First-principles data

DFT-PBEsol gives AlAuNiZr (P$\bar{3}$m1) a volume of 16.2 Å³/atom.